Nb7Au [P4/mmm] (at 8 GPa) was studied in HSE06, where its calculated bandgap energy equals 0.00 eV.

vanadium sesquisulfide [R-3c] (at 2 GPa) was studied in HSE06, where its calculated bandgap energy equals 0.00 eV.

Within PBEsol, Pb$_2$CdS$_3$ [Immm] (ε$_{biax}$ = +4.5% in the (001) plane, all other strains zero) is found to have a calculated bandgap energy of 0.46 eV.

Within mBJ, InSbCl$_6$ [P312] is found to have a calculated bandgap energy of 3.82 eV.

ordered Cd$_{0.75}$Zn$_{0.25}$Te [Amm2] (uniaxial strain ∥ [100]: -3%) was studied in PBE0-1/3, where its calculated bandgap energy equals 2.65 eV.

Within vdW-DF-C09, Sc$_2$AlN$_3$ [I4/mmm] (uniaxial strain ∥ [001]: +0.75%) is found to have a calculated bandgap energy of 0.20 eV.

ZnAlBTe4 [I-4] was studied in B1WC, where its calculated bandgap energy equals 2.47 eV.

potassium tellurite [P321] was studied in r2SCAN, where its calculated bandgap energy equals 3.83 eV.

Within r2SCAN, KF2 [R-3m] is found to have a calculated bandgap energy of 1.88 eV.

Within AM05, LiRhF$_4$ [Cmmm] is found to have a calculated bandgap energy of 0.95 eV.

Within HSE06, TaPd$_2$ [Immm] (-2.25% (100) biaxial strain) is found to have a calculated bandgap energy of 0.00 eV.

Within BEEF-vdW, W$_2$IrNi [Pmm2] (uniaxial strain ∥ [100]: +3%) is found to have a calculated bandgap energy of 0.00 eV.